According to DFT (r2SCAN), an O atom (bonded to 2 In and 1 Ga; 3.82 Å from the defect) at interstitial H (charge +1; as a hydroxyl; nearest metals Zn at 2.4 Å, Ga at 2.5 Å, Ga at 2.6 Å, In at 2.8 Å and In at 3.0 Å) in reduced-density amorphous InGaZnO₄ (ρ = 4.75 g cm⁻³) (remark: such values missed their lab check; a learned potential made the glass; includes a lasting rearrangement of the glass) has a ¹⁷O quadrupole coupling C_Q (eQV_zz/h) of 4.73 MHz and a ηQ of 0.43.